Crystal & Symmetry & Case & Method & Remark & Result \\
\hline
4H-SiC & - & complex of Si on the C site and a Ti dopant on a Si site (SiC–TiSi), 4H polytype, charge -1, spin 1/2, on the quasi-cubic site of C and the quasi-cubic site of Si, about Cs symmetry, nucleus: Si with 3 C at 1.88 to 1.89 Å and 1 Si at 2.17 Å, 3.82 Å from the atom with the most spin, mean of 2 alike & PBEsol on HSE06 geometries & - & Voronoi spin population of the atom 0.008 electrons \\
MgO & No. 225 & Nb dopant on a Mg site (NbMg), charge +2, spin 1/2, about D4h symmetry, nucleus: O with 1 Nb at 2.00 Å and 5 Mg at 2.18 to 2.27 Å, 2.0 Å from the atom with the most spin, mean of 2 alike & r2SCAN on HSE06 geometries & in a test radical the isotropic part was over 25% off the all-electron value & isotropic hyperfine interaction with the oxygen-17 nucleus 2.12 MHz; A$_{dip}$(¹⁷O) (A∥ = A$_{iso}$ + 2A_dip) -0.86 MHz \\
zircon-type ZrSiO$_4$ & - & complex of a N dopant on an O site and a P dopant on a Si site (NO–PSi), charge +1, spin 1/2, about Cs symmetry, nucleus: P with 3 O at 1.54 Å and 1 N at 1.63 Å, part of the defect, 1.63 Å from the atom with the most spin & r2SCAN on HSE06 geometries & the isotropic part lacks core polarization & ³¹P Fermi contact hyperfine constant -82.9 MHz; ³¹P dipolar HFC A$_{dip}$ (A∥ = A$_{iso}$ + 2A_dip) -2.01 MHz \\
W substituting for Al at the Σ5 (310)[001] symmetric tilt grain boundary in L12 Al$_3$Sc & - & solute concentration per unit boundary area: 0.95 nm⁻² & LAK + Landauer transport & the same calculation in r2SCAN missed its lab check on pure metals' clean boundaries; may not be converged & solute-induced increase in specific grain boundary resistance 0.1 fΩ m²; RA product 1.91 fΩ m²; average electron reflection coefficient 52.5 %; G/A (Landauer) 0.2743 ×10¹⁵ S/m² \\
amorphous indium zinc oxide with an atomic In:Zn ratio of 5:1 & - & O atom (bonded to 3 In and 1 Zn; 3.01 Å from the defect) at an O vacancy holding two H (charge 0; as two H on metals; the missing O was bonded to 2 In and 1 Zn; nearest metals Zn at 2.0 Å, In at 2.2 Å, In at 2.5 Å, Zn at 2.7 Å and In at 3.5 Å) & HSE06 on r2SCAN geometries & such values missed their lab check; a learned potential made the glass; includes a lasting rearrangement of the glass & oxygen-17 quadrupolar coupling C_Q 3.99 MHz \\
clean (100) surface of germanium with p(2×2) ordering of buckled dimers & - & N atom (in C4H10N; bonded to 2 C, and to Ge of the surface) of the adsorbed product of the step SiH2(NEt2)2 → SiH2(NEt2)* + NEt2*, 0.78 nm⁻² coverage & HSE06 ΔSCF on r2SCAN+rVV10 geometries & not checked against measurements; the product may have lower forms & core-level N 1s binding-energy shift relative to N bonded to 2 C and Si in gaseous SiH2(NEt2)2 -1.14 eV \\
gaseous SeCl(NEtMe) & - & name: chloro(ethylmethylamido)selenium & binary-encounter-Bethe (BEB) theory on G0W0 levels//ωB97X-D3(BJ) & this method missed its lab check & total electron-impact ionization cross section at the peak 19.1 Å² \\
HfO$_2$($\bar{1}$11) (monoclinic, hydroxylated, 2.3 terminal OH nm⁻² + 2.3 bridging OH nm⁻²) & - & Sb atom (in C4H12N2Sb; bonded to 2 N, and to O of the surface) of the adsorbed product of the step O-H* + Sb(NMe2)3 → O-Sb(NMe2)2* + HNMe2, 0.76 nm⁻² coverage & r2SCAN ΔSCF on r2SCAN+rVV10 geometries & not checked against measurements; the product may have lower forms; less sure, as electrons probably drifted into a level that the hole pulls down & core-level Sb 3d5/2 binding-energy shift (relative to Sb bonded to 3 N in gaseous Sb(NMe2)3) 0.55 eV; final-state (screening) part of the Sb 3d5/2 shift (relative to Sb bonded to 3 N in gaseous Sb(NMe2)3) -1.02 eV \\
reaction TiCpCl3* + SiI3* → TiCpCl2* + SiClI3* on Si-terminated C49-TiSi2(021) (axes a < c < b) & - & - & harmonic transition-state theory on optB88-vdW//rev-vdW-DF2 & the same calculation in rev-vdW-DF2 missed its lab check on barriers; an adsorbed state has a lower form, perhaps behind a barrier; the surface itself rearranges; an adsorbate has partly split; only an estimate, as no saddle converged; further bonds break past the saddle & log10 of the forward rate constant in site⁻¹ s⁻¹ at 200 °C and unit coverages 6.2; log10 of the forward rate constant in site⁻¹ s⁻¹ at 300 °C and unit coverages 7.2; log10 of the forward rate constant in site⁻¹ s⁻¹ at 400 °C and unit coverages 7.9 \\
H⁺ release from aqueous [Pb(C$_2$H$_4$NO$_2$)(H$_2$O)$_3$]⁺ with elimination of H$_2$O to form dissolved [Pb(C$_2$H$_4$NO$_2$)(OH)(H$_2$O)] & - & ligand, in any protonation state: glycinate & ωB97M-V/SMD//B3LYP-D4 with 12 explicit outer waters plus a DLPNO-CCSD(T) correction found without them & the same calculation in ωB97M-V/SMD missed its lab check; the method's mean absolute error on like measurements is 1.9 log units & −log K$_a$ at 25 °C 6.8 \\
amorphous indium gallium zinc oxide with an atomic ratio of In:Ga:Zn = 3:2:1 & - & In atom (with a share of the trapped electrons; neighbours O at 2.15, 2.17, 2.29 and 2.44 Å; nearest metal Zn at 2.75 Å; 3.81 Å from the defect) at interstitial H (charge -1; as a hydroxyl; nearest metals Zn at 2.4 Å, Ga at 2.4 Å, Ga at 2.5 Å, Ga at 2.7 Å and In at 2.9 Å) & LAK on r2SCAN geometries & such values missed their lab check, which had only other elements; a learned potential made the glass; metals trap two of the electrons, and in HSE06 such forms are almost never as stable as charge +1; includes a lasting rearrangement of the glass & ¹¹⁵In nuclear quadrupole coupling constant (C_Q) -250 MHz; quadrupolar asymmetry 0.13 \\
Si0.5Ge0.5(100), with OH on each dimer's Si and H on its Ge, on alternate sides of the row & - & band of the symmetric Hf-Cl stretch of Cl bonded to Hf (one mode per cell) at the reacting site after the step O-H* + HfCl4 → O-HfCl3* + HCl, 1.2 nm² cell & GGA-PBEsol & one random arrangement of the alloy; the product may have lower forms & average length of the bonds undergoing the stretching vibration 2.326 Å \\
clean Cu$_2$O(111) surface & - & C atom (in C8H21N2Si; bonded to 3 H and C; one of 4 alike) of reacted SiH2(NEt2)2 (split into C8H21N2Si (on Cu and O) and H (on Cu)), 0.81 nm⁻² coverage & HSE06 ΔSCF on r2SCAN+rVV10 geometries & its lab check passed, but had no case like this; another termination may be more stable; the surface is metastable, as it has a lower form; includes a rearrangement of the slab; other products may be lower & E$_B$(C 1s) (adsorbate-free surface E$_{vac}$ = 0, calibrated to one experimental line) 290.64 eV \\
HfZrO$_4$ & No. 2 & Rh dopant on a Zr site (RhZr), ordered alloy & HSE & - & emission bandwidth at 300 K for electron capture by a center of charge 0 0.62 eV \\
amorphous Si$_3$N$_4$ with F and NH surface densities of 4.3 and 4.3 nm⁻², respectively & - & etch step (*N)2(*NH)SiF + COF2(g) → (*N)2SiF2 + *NH(COF) (COF2 breaking the Si-N back bond (to *NH)), fourfold-coordinated Si, initially 1.59 Å from F and 1.69/1.80/1.84 Å from its N neighbors, 1.69 Å bond dissociates, 1.16 nm² simulation cell & r2SCAN+rVV10 & not checked against measurements; its edge-sharing tetrahedra may be unusually reactive; one patch of a glass that a learned potential made; one site of one small amorphous model; other bonds change too; the path runs on past a lower adduct; the surface is metastable, as it has a lower form & product energy relative to the separated reactants 0.67 eV \\
bare Cu(110) & - & band of the umbrella of CH3 bonded to N (mixed with the antisymmetric deformation of CH3 bonded to Si; 2 modes per cell) at the reacting site after the step SiMe3(NMe2) → SiMe3* + NMe2*, 1.1 nm² cell & r2SCAN+rVV10 & not checked against measurements; the product may have lower forms & infrared intensity per cell for polarization perpendicular to the surface 0.5 km/mol \\
NiSi & Pnma & Bi migration by the vacancy mechanism, on Si's site, paired with a vacancy of Si, axes b < a < c & RPBE on r2SCAN geometries & not checked against measurements; activation energies built on it missed their lab check & activation energy for migration in the [010] direction 1.37 eV; upper bound on the migration barrier for three-dimensional diffusion 1.79 eV; E$_{saddle}$,max (solute hops) − E$_{min}$ (solute–vacancy pair) 0.48 eV \\
initially bare rutile GeO2(110), after replacing 0.9 O per nm² by 2 Br each & - & 1.07 nm² cell & r2SCAN+rVV10 & sensitive to the slab's thickness & average Bader charge on added Br atoms coordinated to 1 Ge -0.44 e; average Br-Ge distance for added Br with 1 bonded Ge neighbors 2.322 Å \\
H interstitial near the amorphous La$_2$O$_3$/amorphous SiO$_2$ interface & - & layer: amorphous La$_2$O$_3$, distance from interface 1: 5.5 Å, bonded atoms: 1 La + 1 O (charge +2), 4 La (charge -1) & TASK & one site in one model; a metastable level in HSE06; the H stays a proton, with its electrons on the stack's own atoms; not converged with the cell's size; its depth differs with its charge; the same calculation in HSE06 missed its lab check & thermodynamic charge-state transition energy (0/-1) measured from the valence band top of amorphous La$_2$O$_3$ 1.26 eV \\
2-atom In cluster on TiN(111) terminated by a complete F layer at the positions of the next N layer & - & best structure from the search, no reaction with the substrate & GGA-PBEsol & the same calculation in r2SCAN+rVV10 missed its lab check; an idealized termination & binding energy per atom relative to isolated adatoms (positive = bound) 0.07 eV; energy to remove one atom from the cluster as an isolated adatom 0.15 eV; average binding energy per atom of the supported cluster, free-atom reference (positive = bound) 0.99 eV \\
periodic bulk crystal of AlF$_3$ & R-3c & etch reaction AlF3(s) + 3 CH3COOH(g) → Al(CH3COO)3(g) + 3 HF(g) & RPBE//r2SCAN+rVV10 & only r2SCAN+rVV10 has a lab check's verdict & overall reaction energy per removed atom 1.98 eV \\
gas-phase silylation reaction RhCl3 + SiHCl3 → Rh(SiCl3)Cl2 + HCl & - & - & transition-state theory with Eckart tunneling on PW6B95-D3(BJ)//ωB97X-D3(BJ) & not checked against measurements; a ground state's spin is unsure; overstated, as the saddle lies below the reactants & log10 of the bimolecular rate constant in cm³/(molecule·s) at 100 °C (high-pressure limit) -9.6; log10 of the bimolecular rate constant in cm³/(molecule·s) at 200 °C (high-pressure limit) -9.6; log10 of the bimolecular rate constant in cm³/(molecule·s) at 300 °C (high-pressure limit) -10.0; log10 of the bimolecular rate constant in cm³/(molecule·s) at 400 °C (high-pressure limit) -10.5 \\
clean (111) surface of rhodium & - & band of the bend of NH bonded to N and two Rh (the lower in wavenumber of 2 such; one mode per cell) at the reacting site after the step N2H4 → NHNH2* + H* (N2H4 dissociates at a bond to H), in-plane cell area of 1.0 nm² & r2SCAN+rVV10 & not checked against measurements; the product may have lower forms & infrared intensity per cell for polarization perpendicular to the surface 0.0 km/mol \\
[Ge(C$_2$H$_4$O$_2$)(OH)$_3$]- (solvent: water) & - & trigonal bipyramidal, singlet, ligand bound by 2 alcohol O; ligand, in any protonation state: ethylene glycol & ωB97M-V/SMD//B3LYP-D4 with no outer waters & - & lowest Wiberg bond order from Ge to the ligand's alcohol O 0.55; highest Wiberg bond order from Ge to the ligand's alcohol O 0.65; lowest Ge–hydroxide bond order (Wiberg) 0.61; maximum Ge–OH Wiberg bond index 0.68 \\